{"formula": "Sc4Ti2GeSi3", "sg": "Amm2", "xc": "DFT (PBE)", "theoretical density [g/cm³]": 3.92, "formation energy ΔEcp relative to the most competing phases [meV per atom]": 95, "energy of cohesion [eV/atom]": 5.16, "DOS at the Fermi level [per eV per atom]": 1.22}